Simulation summary

DD-r²SCANH gives Ho₃LiGeS₇ (space group P6₃, No. 173) (remark: 4f levels left out) a calculated band gap of 3.35 eV. hybrid DFT (HSE06) predicts that AlGeTe (space group R3̄m, No. 166) has a calculated band gap of 1.31 eV.